Relaxed structures from a DFT study of F on S's site in free-standing monolayer WS2 (2H) under 2% biaxial tension

They can include metastable forms and reference structures, such as a clean host or a free molecule. Learned potentials proposed many of the starting structures, and made any amorphous part.

A slab (FS71W36, charge +2, net moment 1 μB), relaxed in r2SCAN+rVV10:
108
Lattice="19.4003 0 0 -9.7001 16.8011 0 0 0 19" pbc="T T F"
S 0.002 1.867 7.943
S 3.233 1.892 7.947
S 16.171 1.894 7.943
S -1.638 4.653 7.945
S 1.639 4.651 7.946
S -8.105 15.856 7.947
S 8.11 15.856 7.944
S 6.461 1.872 7.972
S 9.7 1.87 7.971
S 12.94 1.873 7.968
S 4.853 4.668 7.975
S 8.082 4.667 7.973
S 11.317 4.668 7.971
S 14.548 4.669 7.973
S -3.237 7.459 7.971
S 0 7.452 7.964
S 3.236 7.458 7.971
S 6.467 7.465 7.973
S 9.699 7.466 7.972
S 12.932 7.466 7.972
S -4.854 10.265 7.973
S -1.619 10.261 7.97
S 1.618 10.261 7.969
S 4.853 10.264 7.971
S 8.085 10.266 7.972
S 11.315 10.267 7.973
S -6.475 13.068 7.972
S -3.24 13.068 7.971
S -0.001 13.067 7.969
S 3.239 13.068 7.967
S 6.476 13.069 7.968
S 9.701 13.063 7.973
S -4.861 15.873 7.966
S -1.621 15.871 7.97
S 1.62 15.871 7.967
S 4.863 15.875 7.96
W 0.002 0.002 9.464
W 3.205 0.016 9.491
W 6.458 0.005 9.509
W 9.701 0.002 9.508
W 12.944 0.006 9.503
W 16.198 0.018 9.486
W -1.614 2.799 9.463
W 1.617 2.799 9.465
W 4.842 2.802 9.515
W 8.081 2.802 9.513
W 11.321 2.802 9.51
W 14.56 2.802 9.511
W 0 5.565 9.49
W 3.231 5.591 9.514
W 6.468 5.6 9.515
W 9.7 5.6 9.512
W 12.932 5.6 9.514
W 16.169 5.592 9.513
W -1.618 8.388 9.507
W 1.617 8.389 9.507
W 4.85 8.396 9.512
W 8.083 8.4 9.512
W 11.316 8.4 9.513
W 14.549 8.396 9.513
W -3.236 11.198 9.511
W 0 11.196 9.507
W 3.236 11.199 9.507
W 6.47 11.202 9.51
W 9.699 11.199 9.515
W 12.929 11.202 9.514
W -4.86 14.005 9.509
W -1.621 14.002 9.508
W 1.621 14.002 9.505
W 4.861 14.006 9.503
W 8.09 14.007 9.512
W 11.311 14.006 9.515
F 0.003 1.866 10.7
S 3.192 1.873 11.036
S 9.702 1.866 11.049
S 12.943 1.866 11.048
S 16.211 1.872 11.032
S -1.601 4.626 11.034
S 1.6 4.626 11.035
S 0 7.436 11.038
S -1.616 10.259 11.047
S 1.616 10.26 11.045
S 4.85 10.268 11.049
S -3.239 13.071 11.048
S 0.001 13.067 11.044
S 3.24 13.072 11.043
S 6.471 13.075 11.048
S -8.11 15.902 11.035
S -4.875 15.882 11.04
S -1.622 15.87 11.047
S 1.625 15.87 11.043
S 4.878 15.883 11.033
S 8.111 15.902 11.033
S 6.46 1.866 11.053
S 4.848 4.666 11.057
S 8.084 4.666 11.054
S 11.317 4.665 11.053
S 14.552 4.665 11.054
S -3.23 7.459 11.051
S 3.229 7.46 11.051
S 6.466 7.467 11.054
S 9.699 7.466 11.052
S 12.933 7.466 11.054
S -4.851 10.266 11.052
S 8.082 10.267 11.053
S 11.316 10.266 11.055
S -6.472 13.074 11.053
S 9.699 13.07 11.056

A slab (FS71W36, charge +1), relaxed in r2SCAN+rVV10:
108
Lattice="19.4003 0 0 -9.7001 16.8011 0 0 0 19" pbc="T T F"
S 0.002 1.867 7.941
S 3.235 1.892 7.944
S 16.169 1.893 7.943
S -1.639 4.654 7.943
S 1.639 4.653 7.943
S -8.104 15.854 7.945
S 8.107 15.855 7.943
S 6.464 1.872 7.971
S 9.7 1.869 7.973
S 12.938 1.873 7.97
S 4.855 4.669 7.973
S 8.084 4.668 7.973
S 11.317 4.668 7.973
S 14.546 4.669 7.973
S -3.237 7.461 7.969
S 0 7.455 7.962
S 3.237 7.461 7.969
S 6.468 7.466 7.973
S 9.7 7.467 7.973
S 12.932 7.466 7.973
S -4.853 10.266 7.972
S -1.618 10.263 7.969
S 1.618 10.263 7.968
S 4.853 10.266 7.971
S 8.085 10.266 7.973
S 11.316 10.266 7.973
S -6.473 13.067 7.971
S -3.238 13.068 7.97
S 0 13.067 7.97
S 3.237 13.068 7.968
S 6.474 13.067 7.969
S 9.701 13.062 7.973
S -4.859 15.872 7.964
S -1.619 15.87 7.97
S 1.62 15.87 7.969
S 4.861 15.873 7.962
W 0.002 0.001 9.462
W 3.206 0.016 9.489
W 6.459 0.005 9.509
W 9.701 0.001 9.512
W 12.942 0.005 9.508
W 16.197 0.017 9.488
W -1.614 2.8 9.462
W 1.618 2.8 9.462
W 4.844 2.802 9.514
W 8.081 2.802 9.515
W 11.32 2.801 9.514
W 14.559 2.801 9.513
W -3.231 5.593 9.513
W 0 5.567 9.488
W 3.231 5.593 9.513
W 6.468 5.601 9.517
W 9.7 5.6 9.516
W 12.932 5.601 9.516
W -1.617 8.39 9.508
W 1.617 8.391 9.507
W 4.85 8.397 9.514
W 8.083 8.4 9.516
W 11.317 8.4 9.516
W 14.55 8.397 9.514
W -3.235 11.199 9.512
W 0 11.196 9.51
W 3.235 11.2 9.511
W 6.47 11.202 9.514
W 9.7 11.199 9.517
W 12.931 11.202 9.515
W -8.088 14.006 9.514
W -4.859 14.005 9.509
W -1.62 14.002 9.511
W 1.62 14.002 9.51
W 4.859 14.005 9.507
W 8.09 14.007 9.513
F 0.005 1.867 10.699
S 3.192 1.873 11.034
S 16.212 1.873 11.033
S -1.6 4.627 11.033
S 1.601 4.627 11.033
S 0 7.438 11.039
S -8.109 15.902 11.034
S -4.875 15.882 11.041
S 4.877 15.882 11.038
S 8.111 15.902 11.033
S 6.46 1.866 11.055
S 9.701 1.866 11.056
S 12.943 1.866 11.054
S 4.848 4.666 11.058
S 8.084 4.666 11.059
S 11.317 4.666 11.059
S 14.553 4.665 11.057
S -3.229 7.46 11.054
S 3.229 7.461 11.053
S 6.466 7.468 11.059
S 9.7 7.467 11.058
S 12.934 7.467 11.059
S -4.85 10.267 11.056
S -1.616 10.26 11.051
S 1.616 10.26 11.051
S 4.85 10.267 11.054
S 8.082 10.268 11.059
S 11.317 10.267 11.059
S -6.47 13.074 11.055
S -3.239 13.071 11.052
S 0 13.067 11.051
S 3.239 13.071 11.051
S 6.47 13.075 11.053
S 9.7 13.07 11.058
S -1.622 15.869 11.052
S 1.624 15.87 11.051

A slab (FS71W36, net moment 1 μB), relaxed in r2SCAN+rVV10:
108
Lattice="19.4003 0 0 -9.7001 16.8011 0 0 0 19" pbc="T T F"
S 3.299 1.846 7.906
S 1.631 4.733 7.906
S 0.015 1.874 8.02
S 6.491 1.862 7.972
S 9.708 1.866 7.99
S 12.934 1.869 7.992
S 16.169 1.884 7.986
S -1.637 4.627 8
S 4.87 4.678 7.964
S 8.098 4.67 7.986
S 11.325 4.67 8
S 14.553 4.669 8.009
S -3.235 7.452 8.012
S -0.01 7.462 7.991
S 3.242 7.49 7.972
S 6.477 7.477 7.986
S 9.709 7.472 8.001
S 12.938 7.467 8.01
S -4.854 10.264 8.013
S -1.624 10.261 8.002
S 1.612 10.268 7.989
S 4.853 10.273 7.989
S 8.091 10.272 8
S 11.319 10.27 8.011
S -6.48 13.073 8.013
S -3.242 13.063 8.003
S -0.006 13.063 7.994
S 3.231 13.066 7.988
S 6.469 13.066 7.992
S 9.704 13.068 8.01
S -8.127 15.869 8.001
S -4.859 15.86 7.992
S -1.618 15.862 7.989
S 1.614 15.865 7.988
S 4.849 15.867 7.983
S 8.099 15.86 7.986
W 1.718 2.858 9.375
W 3.214 0.016 9.514
W 6.466 0.004 9.525
W 12.932 -0.001 9.528
W 16.171 0.002 9.521
W 19.367 0.007 9.538
W 4.866 2.798 9.495
W 8.089 2.8 9.527
W 11.319 2.799 9.536
W 14.546 2.795 9.541
W 17.773 2.767 9.537
W 0.004 5.574 9.514
W 3.239 5.614 9.495
W 6.475 5.605 9.52
W 9.704 5.601 9.538
W 12.936 5.599 9.55
W -1.617 8.392 9.543
W 1.62 8.397 9.524
W 4.853 8.404 9.526
W 8.086 8.403 9.538
W -3.235 11.199 9.548
W -0.002 11.197 9.536
W 3.232 11.2 9.53
W 6.467 11.202 9.536
W -4.857 14.004 9.544
W -1.621 14 9.537
W 1.615 13.999 9.531
W 4.849 14 9.528
W 8.078 13.999 9.542
W -0.001 16.799 9.531
W 16.175 5.582 9.557
W -4.848 8.395 9.554
W 11.32 8.402 9.55
W -6.47 11.205 9.554
W 9.7 11.203 9.55
W 11.306 14.017 9.557
F -0.335 1.673 10.859
S 3.195 1.896 11.017
S 1.623 4.618 11.017
S 4.848 4.666 11.041
S 6.461 1.872 11.061
S 9.698 1.864 11.073
S 12.929 1.858 11.078
S 16.162 1.855 11.076
S -1.583 4.622 11.078
S 8.081 4.666 11.07
S 11.315 4.662 11.084
S 14.551 4.657 11.092
S 0.01 7.442 11.064
S -3.224 7.455 11.092
S 3.235 7.458 11.061
S 6.465 7.464 11.07
S 9.698 7.465 11.084
S 12.934 7.464 11.094
S -4.849 10.267 11.093
S -1.613 10.262 11.084
S 1.618 10.259 11.072
S 4.847 10.266 11.073
S 8.078 10.267 11.084
S 11.315 10.269 11.094
S -6.472 13.08 11.093
S -3.236 13.073 11.085
S 0 13.067 11.076
S 3.232 13.067 11.071
S 6.457 13.067 11.078
S 9.692 13.072 11.092
S -8.105 15.919 11.079
S -4.866 15.888 11.064
S -1.622 15.872 11.072
S 1.616 15.866 11.071
S 4.853 15.869 11.066
S 8.071 15.868 11.076

A slab (FS71W36, net moment 1 μB), relaxed in r2SCAN+rVV10:
108
Lattice="19.4003 0 0 -9.7001 16.8011 0 0 0 19" pbc="T T F"
S 16.1 1.847 7.903
S -1.633 4.735 7.903
S -0.015 1.875 8.016
S 3.231 1.885 7.985
S 6.464 1.871 7.992
S 9.69 1.867 7.989
S 12.907 1.863 7.97
S 1.637 4.63 7.999
S 4.846 4.671 8.01
S 8.073 4.672 8.001
S 11.3 4.672 7.985
S 14.528 4.68 7.961
S -3.244 7.492 7.97
S 0.009 7.465 7.99
S 3.234 7.454 8.014
S 6.461 7.469 8.013
S 9.689 7.474 8.003
S 12.92 7.479 7.985
S -4.856 10.276 7.989
S -1.613 10.27 7.989
S 1.623 10.263 8.004
S 4.853 10.266 8.016
S 8.078 10.271 8.013
S 11.307 10.273 8.001
S -6.472 13.068 7.992
S -3.233 13.068 7.987
S 0.004 13.065 7.994
S 3.24 13.064 8.004
S 6.478 13.073 8.014
S 9.695 13.069 8.011
S -8.101 15.861 7.985
S -4.851 15.868 7.982
S -1.616 15.867 7.987
S 1.616 15.863 7.989
S 4.857 15.861 7.991
S 8.125 15.869 7.999
W 17.681 2.86 9.372
W 0.031 0.008 9.535
W 3.227 0.004 9.52
W 6.466 0 9.528
W 9.699 0 9.53
W 12.933 0.005 9.523
W 16.185 0.017 9.512
W 1.625 2.769 9.535
W 4.852 2.797 9.541
W 8.08 2.8 9.536
W 11.31 2.802 9.525
W 14.533 2.799 9.492
W -3.241 5.616 9.492
W -0.006 5.576 9.512
W 9.694 5.602 9.539
W 12.923 5.606 9.517
W -1.622 8.398 9.523
W 1.614 8.394 9.544
W 11.312 8.405 9.539
W 14.545 8.406 9.525
W -6.469 11.204 9.536
W -3.234 11.202 9.53
W 0 11.198 9.537
W -8.079 14.001 9.542
W -4.851 14.001 9.528
W -1.617 14.001 9.531
W 1.619 14.002 9.537
W 4.855 14.006 9.544
W 3.223 5.583 9.558
W 6.463 5.6 9.552
W 4.846 8.396 9.557
W 8.079 8.403 9.553
W 3.233 11.201 9.551
W 6.468 11.207 9.557
W 9.698 11.204 9.552
W 8.093 14.018 9.558
F 0.331 1.674 10.855
S 16.205 1.898 11.014
S -1.625 4.619 11.014
S 14.551 4.666 11.038
S 3.236 1.857 11.075
S 6.469 1.86 11.078
S 9.701 1.866 11.072
S 12.939 1.874 11.059
S 1.58 4.623 11.077
S 4.847 4.658 11.093
S 8.084 4.663 11.085
S 11.319 4.667 11.069
S -0.013 7.443 11.063
S -3.237 7.459 11.059
S 3.221 7.456 11.094
S 6.464 7.465 11.097
S 9.701 7.466 11.085
S 12.934 7.465 11.069
S -4.849 10.267 11.072
S -1.62 10.261 11.072
S 1.61 10.263 11.086
S 4.847 10.269 11.096
S 8.084 10.27 11.097
S 11.321 10.268 11.085
S -6.459 13.069 11.078
S -3.234 13.069 11.071
S -0.002 13.069 11.076
S 3.233 13.075 11.086
S 6.47 13.083 11.094
S 9.707 13.075 11.093
S -8.074 15.871 11.075
S -4.855 15.871 11.065
S -1.618 15.868 11.071
S 1.621 15.874 11.072
S 4.865 15.891 11.063
S 8.103 15.921 11.078

A slab (FS71W36, charge +1), relaxed in HSE06:
108
Lattice="19.3326 0 0 -9.6663 16.7425 0 0 0 19" pbc="T T F"
S 0 1.86 7.941
S 3.223 1.888 7.944
S 16.11 1.888 7.944
S -1.636 4.638 7.944
S 1.635 4.637 7.944
S -8.078 15.798 7.944
S 8.08 15.798 7.944
S 6.443 1.867 7.972
S 9.667 1.865 7.976
S 12.89 1.867 7.972
S 4.84 4.654 7.975
S 8.057 4.654 7.981
S 11.276 4.654 7.981
S 14.493 4.655 7.976
S -3.227 7.437 7.972
S 0 7.43 7.963
S 3.228 7.436 7.972
S 6.448 7.441 7.981
S 9.666 7.441 7.984
S 12.885 7.441 7.981
S -4.837 10.229 7.976
S -1.613 10.227 7.969
S 1.613 10.227 7.97
S 4.837 10.229 7.976
S 8.057 10.228 7.981
S 11.276 10.228 7.981
S -6.45 13.019 7.971
S -3.226 13.022 7.969
S 0 13.022 7.969
S 3.227 13.022 7.969
S 6.451 13.019 7.972
S 9.667 13.014 7.975
S -4.842 15.818 7.963
S -1.613 15.816 7.969
S 1.614 15.816 7.969
S 4.843 15.818 7.963
W 0.001 -0.001 9.459
W 3.194 0.016 9.483
W 6.437 0.005 9.503
W 9.666 0.001 9.508
W 12.896 0.005 9.503
W 16.14 0.017 9.484
W -1.611 2.791 9.459
W 1.612 2.79 9.459
W 4.827 2.792 9.509
W 8.053 2.792 9.514
W 11.28 2.792 9.514
W 14.506 2.792 9.509
W 0 5.548 9.484
W 3.22 5.574 9.509
W 6.445 5.581 9.518
W 9.666 5.58 9.521
W 12.887 5.582 9.519
W 16.112 5.574 9.509
W -1.612 8.362 9.504
W 1.612 8.362 9.504
W 4.834 8.368 9.515
W 8.055 8.371 9.521
W 11.277 8.371 9.521
W 14.499 8.368 9.515
W -3.223 11.161 9.508
W 0 11.158 9.505
W 3.224 11.161 9.508
W 6.447 11.163 9.515
W 9.666 11.16 9.518
W 12.886 11.163 9.514
W -8.06 13.957 9.509
W -4.841 13.956 9.503
W -1.614 13.954 9.505
W 1.615 13.954 9.505
W 4.842 13.956 9.504
W 8.061 13.957 9.509
F 0.001 1.86 10.69
S 3.184 1.866 11.024
S 6.436 1.858 11.046
S 9.666 1.858 11.049
S 12.897 1.858 11.046
S 16.149 1.866 11.025
S -1.597 4.615 11.024
S 1.597 4.614 11.025
S -3.216 7.435 11.047
S 0 7.412 11.029
S 3.217 7.435 11.046
S -4.831 10.232 11.049
S -1.609 10.225 11.041
S 1.61 10.225 11.041
S 4.832 10.232 11.049
S -6.446 13.03 11.046
S -3.227 13.026 11.041
S 0 13.022 11.04
S 3.227 13.027 11.041
S 6.447 13.03 11.046
S -8.079 15.843 11.024
S -4.858 15.826 11.029
S -1.617 15.814 11.041
S 1.618 15.814 11.041
S 4.858 15.827 11.029
S 8.08 15.843 11.025
S 4.829 4.648 11.05
S 8.054 4.648 11.056
S 11.279 4.648 11.057
S 14.503 4.649 11.05
S 6.442 7.441 11.057
S 9.666 7.441 11.059
S 12.891 7.441 11.057
S 8.054 10.234 11.057
S 11.279 10.234 11.056
S 9.667 13.026 11.05

A slab (FS71W36, net moment 1 μB), relaxed in HSE06:
108
Lattice="19.3326 0 0 -9.6663 16.7425 0 0 0 19" pbc="T T F"
S 3.29 1.835 7.907
S 1.623 4.721 7.907
S 0.011 1.866 8.024
S 6.47 1.854 7.972
S 9.675 1.859 7.993
S 12.89 1.863 7.998
S 16.113 1.879 7.996
S -1.635 4.611 8.008
S 4.854 4.662 7.964
S 8.071 4.655 7.988
S 11.287 4.655 8.005
S 14.502 4.653 8.017
S -3.225 7.427 8.021
S -0.013 7.437 7.997
S 9.676 7.447 8.006
S 12.893 7.442 8.019
S 3.229 7.467 7.972
S 6.456 7.453 7.987
S -4.838 10.229 8.022
S -1.62 10.226 8.01
S 1.605 10.234 7.994
S 4.836 10.24 7.993
S 8.063 10.237 8.005
S 11.281 10.235 8.018
S -6.457 13.026 8.02
S -3.231 13.017 8.01
S -0.007 13.018 8
S 3.219 13.021 7.993
S 6.446 13.022 7.997
S 9.67 13.022 8.016
S -8.101 15.812 8.008
S -4.842 15.803 7.997
S -1.612 15.806 7.994
S 1.609 15.81 7.993
S 4.832 15.812 7.99
S 8.072 15.805 7.995
W 1.714 2.849 9.37
W 3.202 0.013 9.515
W 6.443 0.004 9.523
W 12.887 -0.001 9.53
W 16.114 0.002 9.525
W 19.299 0.005 9.543
W 4.85 2.788 9.489
W 8.061 2.791 9.523
W 11.279 2.789 9.537
W 14.495 2.786 9.545
W 17.71 2.759 9.543
W 0.002 5.556 9.515
W 3.229 5.597 9.489
W 6.453 5.586 9.515
W 9.671 5.582 9.538
W -1.612 8.364 9.546
W 1.614 8.368 9.523
W 4.836 8.376 9.523
W 8.058 8.374 9.537
W -0.003 11.158 9.538
W 3.22 11.161 9.53
W 6.444 11.163 9.536
W 8.049 13.95 9.544
W -4.84 13.955 9.546
W -1.615 13.951 9.538
W 1.609 13.951 9.532
W 4.831 13.951 9.53
W -0.001 16.741 9.53
W 12.89 5.58 9.553
W 16.117 5.564 9.56
W -4.831 8.366 9.559
W 11.28 8.373 9.553
W -6.448 11.166 9.558
W -3.224 11.16 9.552
W 9.666 11.164 9.552
W 11.266 13.966 9.559
F -0.341 1.663 10.859
S 3.189 1.892 11.009
S 1.623 4.605 11.009
S 4.831 4.649 11.03
S 16.101 1.849 11.076
S 6.439 1.867 11.053
S 9.663 1.858 11.067
S 12.882 1.852 11.075
S -1.58 4.611 11.076
S 8.051 4.65 11.063
S 11.273 4.646 11.08
S 14.499 4.641 11.091
S -3.213 7.431 11.092
S 0.011 7.417 11.06
S 3.225 7.432 11.053
S 6.441 7.437 11.062
S 9.662 7.439 11.08
S 12.888 7.438 11.093
S -4.832 10.232 11.093
S -1.606 10.227 11.083
S 1.613 10.223 11.067
S 4.83 10.229 11.067
S 8.049 10.231 11.08
S 11.275 10.233 11.093
S -6.449 13.035 11.091
S -3.224 13.028 11.083
S 0 13.022 11.072
S 3.22 13.021 11.067
S 6.434 13.02 11.074
S 9.657 13.026 11.09
S -4.848 15.834 11.06
S -1.617 15.818 11.068
S 1.609 15.811 11.068
S 4.835 15.813 11.064
S 8.04 15.809 11.075
S -8.074 15.859 11.076

A slab (FS71W36, charge -1), relaxed in r2SCAN+rVV10:
108
Lattice="19.4003 0 0 -9.7001 16.8011 0 0 0 19" pbc="T T F"
S 3.305 1.842 7.892
S 1.63 4.734 7.893
S -0.002 1.865 8.01
S 6.495 1.861 7.964
S 9.71 1.865 7.991
S 12.935 1.866 7.999
S 16.178 1.879 8.01
S -1.633 4.611 8.023
S 4.873 4.68 7.953
S 8.103 4.672 7.986
S 11.331 4.671 8.01
S 14.56 4.667 8.025
S -3.233 7.443 8.029
S -0.012 7.467 7.986
S 3.242 7.492 7.964
S 6.481 7.481 7.986
S 9.714 7.475 8.011
S 12.942 7.468 8.027
S -4.856 10.264 8.028
S -1.627 10.26 8.01
S 1.61 10.272 7.989
S 4.853 10.275 7.991
S 8.094 10.278 8.01
S 11.321 10.275 8.027
S -6.488 13.081 8.03
S -3.243 13.06 8.01
S -0.007 13.062 7.997
S 3.23 13.067 7.992
S 6.467 13.068 8
S 9.705 13.078 8.026
S -8.139 15.884 8.026
S -4.852 15.855 7.984
S -1.614 15.858 7.988
S 1.615 15.863 7.992
S 4.848 15.866 7.992
S 8.101 15.872 8.011
W 1.697 2.838 9.33
W 3.235 0.029 9.503
W 6.469 0.001 9.519
W 4.864 2.796 9.479
W 8.088 2.799 9.524
W 11.317 2.796 9.542
W 0.021 5.582 9.505
W 3.236 5.612 9.478
W 6.475 5.605 9.512
W 9.706 5.601 9.543
W -1.611 8.391 9.55
W 1.619 8.398 9.519
W 4.851 8.403 9.524
W 8.087 8.406 9.543
W -0.002 11.197 9.539
W 3.23 11.199 9.532
W 6.463 11.202 9.542
W -4.854 14.01 9.55
W -1.619 13.999 9.539
W 1.612 13.997 9.534
W 4.844 13.999 9.536
W -0.002 16.798 9.532
W 3.229 16.796 9.536
W 6.46 16.797 9.54
W 19.356 0.04 9.577
W 17.793 2.746 9.575
W 14.541 2.793 9.553
W 12.941 5.596 9.563
W 16.181 5.572 9.576
W -4.844 8.394 9.569
W 11.321 8.403 9.563
W -6.469 11.21 9.569
W -3.234 11.199 9.558
W 9.7 11.21 9.564
W -8.101 14.029 9.576
W 8.073 13.996 9.553
F -0.47 1.601 10.99
S 3.17 1.907 10.996
S 1.62 4.584 10.992
S 4.841 4.662 11.025
S 6.454 1.872 11.054
S 9.693 1.863 11.074
S 12.922 1.854 11.086
S 16.145 1.851 11.091
S -1.556 4.623 11.093
S 8.076 4.665 11.067
S 11.313 4.659 11.09
S 14.553 4.652 11.108
S 0.019 7.439 11.061
S 3.231 7.45 11.053
S -3.216 7.452 11.103
S 6.461 7.461 11.067
S 9.696 7.465 11.091
S 12.936 7.464 11.107
S -4.846 10.269 11.106
S -1.609 10.261 11.09
S 1.618 10.256 11.071
S 4.843 10.261 11.074
S 8.075 10.268 11.091
S 11.315 10.272 11.107
S -6.471 13.091 11.103
S -3.233 13.075 11.09
S -0.001 13.065 11.079
S 3.227 13.063 11.074
S 6.45 13.063 11.086
S 9.689 13.079 11.108
S -8.089 15.947 11.092
S -4.861 15.896 11.061
S -1.624 15.873 11.071
S 1.611 15.863 11.074
S 4.842 15.863 11.079
S 8.06 15.856 11.092

A slab (FS71W36, charge -1, net moment 2 μB), relaxed in r2SCAN+rVV10:
108
Lattice="19.4003 0 0 -9.7001 16.8011 0 0 0 19" pbc="T T F"
S 3.271 1.846 7.931
S 16.131 1.846 7.929
S -1.632 4.716 7.916
S 1.632 4.714 7.917
S 0.001 1.862 8.037
S 6.478 1.861 7.973
S 9.7 1.863 7.981
S 12.923 1.861 7.971
S 4.857 4.667 7.972
S 8.086 4.664 7.981
S 11.314 4.664 7.98
S 14.543 4.667 7.971
S -3.24 7.481 7.97
S 0 7.486 7.964
S 3.24 7.48 7.97
S 6.469 7.468 7.982
S 9.7 7.466 7.986
S 12.931 7.468 7.981
S -4.852 10.271 7.984
S -1.618 10.277 7.977
S 1.618 10.277 7.977
S 4.852 10.271 7.984
S 8.085 10.266 7.989
S 11.316 10.266 7.989
S -6.469 13.067 7.99
S -3.235 13.07 7.984
S 0 13.071 7.981
S 3.236 13.069 7.983
S 6.47 13.067 7.989
S 9.7 13.061 7.996
S -8.114 15.858 7.996
S -4.857 15.863 7.984
S -1.616 15.865 7.981
S 1.617 15.865 7.98
S 4.858 15.864 7.983
S 8.115 15.859 7.995
W 1.681 2.854 9.409
W 17.72 2.856 9.408
W 3.218 -0.002 9.521
W 6.468 -0.001 9.52
W 12.934 0 9.518
W 16.184 -0.001 9.52
W 4.854 2.787 9.502
W 8.084 2.796 9.522
W 11.317 2.796 9.521
W 14.547 2.788 9.501
W -3.228 5.607 9.5
W 0 5.601 9.484
W 3.227 5.606 9.501
W 6.468 5.598 9.518
W 9.7 5.597 9.524
W 12.933 5.598 9.517
W -4.851 8.401 9.521
W -1.617 8.408 9.511
W 1.617 8.407 9.511
W 4.85 8.401 9.521
W 8.083 8.398 9.527
W 11.317 8.398 9.526
W -6.467 11.199 9.529
W -3.232 11.204 9.524
W 0 11.204 9.52
W 3.233 11.204 9.524
W 6.467 11.199 9.528
W 9.7 11.195 9.533
W -4.849 14.001 9.527
W -1.617 14.002 9.523
W 1.618 14.002 9.523
W 4.85 14.001 9.526
W 8.083 13.995 9.538
W 11.317 13.994 9.538
W 0 16.798 9.522
W 9.701 16.771 9.57
F 0.002 1.45 10.967
S 3.185 1.884 11.027
S 16.216 1.885 11.025
S -1.596 4.638 11.021
S 1.595 4.637 11.021
S 4.84 4.659 11.043
S 14.56 4.659 11.042
S 0 7.457 11.038
S 6.46 1.865 11.06
S 9.701 1.863 11.063
S 12.942 1.865 11.059
S 8.08 4.663 11.063
S 11.32 4.663 11.062
S -3.227 7.463 11.054
S 3.227 7.462 11.054
S 6.463 7.461 11.063
S 9.7 7.462 11.066
S 12.937 7.461 11.063
S -4.846 10.264 11.065
S -1.615 10.266 11.061
S 1.615 10.266 11.06
S 4.847 10.265 11.065
S 8.081 10.261 11.071
S 11.319 10.261 11.071
S -6.46 13.063 11.072
S -3.231 13.069 11.067
S 0.001 13.068 11.063
S 3.232 13.069 11.066
S 6.46 13.063 11.072
S 9.7 13.058 11.077
S -8.07 15.854 11.084
S -4.856 15.874 11.059
S -1.618 15.868 11.063
S 1.619 15.868 11.063
S 4.857 15.875 11.058
S 8.072 15.855 11.084

A slab (FS71W36, charge -1), relaxed in r2SCAN+rVV10:
108
Lattice="19.4003 0 0 -9.7001 16.8011 0 0 0 19" pbc="T T F"
S 16.095 1.84 7.893
S -1.634 4.737 7.892
S -0.001 1.861 8.007
S 3.218 1.876 8.011
S 6.462 1.863 8.001
S 9.688 1.862 7.993
S 12.903 1.858 7.966
S 1.628 4.608 8.024
S 4.836 4.663 8.025
S 8.066 4.667 8.011
S 11.294 4.668 7.987
S 14.522 4.678 7.954
S 3.229 7.439 8.03
S -3.246 7.491 7.966
S 0.007 7.469 7.985
S 6.455 7.464 8.027
S 9.683 7.471 8.011
S 12.916 7.478 7.987
S -4.857 10.273 7.993
S -1.614 10.271 7.99
S 1.623 10.259 8.011
S 4.852 10.261 8.028
S 8.076 10.271 8.027
S 11.303 10.274 8.011
S -6.47 13.065 8
S -3.233 13.064 7.993
S 0.004 13.06 7.998
S 3.24 13.059 8.011
S 6.484 13.077 8.03
S 9.692 13.072 8.025
S -8.103 15.866 8.01
S -4.851 15.863 7.993
S -1.618 15.861 7.993
S 1.611 15.856 7.99
S 4.85 15.854 7.986
S 8.135 15.878 8.023
W 17.705 2.843 9.326
W 12.93 -0.001 9.52
W 16.167 0.025 9.504
W 8.08 2.792 9.543
W 11.309 2.796 9.526
W 14.534 2.793 9.479
W -3.24 5.611 9.479
W -0.028 5.583 9.503
W 9.69 5.598 9.545
W 12.921 5.602 9.514
W -1.623 8.397 9.52
W 1.607 8.389 9.55
W 11.309 8.402 9.545
W 14.545 8.401 9.526
W -6.467 11.199 9.543
W -3.234 11.197 9.533
W -0.001 11.195 9.541
W -4.848 13.996 9.537
W -1.615 13.995 9.536
W 1.617 13.997 9.541
W -6.464 16.794 9.54
W -3.233 16.793 9.537
W -0.001 16.796 9.533
W 0.04 0.032 9.574
W 1.6 2.74 9.575
W 4.856 2.791 9.553
W 3.216 5.568 9.575
W 6.455 5.593 9.564
W 4.84 8.391 9.569
W 8.075 8.4 9.563
W 3.231 11.197 9.558
W 6.465 11.206 9.569
W 9.696 11.206 9.564
W -8.077 13.992 9.553
W 4.851 14.007 9.55
W 8.098 14.024 9.575
F 0.463 1.59 10.99
S 16.234 1.907 10.993
S -1.623 4.584 10.993
S 14.556 4.658 11.026
S 3.25 1.849 11.091
S 6.474 1.851 11.087
S 9.704 1.86 11.076
S 12.945 1.87 11.055
S 1.548 4.62 11.091
S 4.842 4.648 11.108
S 8.083 4.656 11.091
S 11.321 4.662 11.069
S -3.235 7.449 11.055
S -0.023 7.438 11.062
S 3.212 7.448 11.103
S 6.459 7.46 11.107
S 9.7 7.461 11.092
S 12.935 7.458 11.069
S -4.847 10.259 11.076
S -1.621 10.255 11.073
S 1.606 10.259 11.091
S 4.843 10.266 11.105
S 8.081 10.269 11.107
S 11.321 10.264 11.091
S -6.454 13.06 11.087
S -3.231 13.061 11.076
S -0.002 13.064 11.08
S 3.231 13.073 11.091
S 6.468 13.087 11.103
S 9.708 13.075 11.108
S -8.064 15.853 11.091
S -4.846 15.86 11.08
S -1.614 15.861 11.076
S 1.621 15.871 11.073
S 4.861 15.894 11.062
S 8.087 15.94 11.092
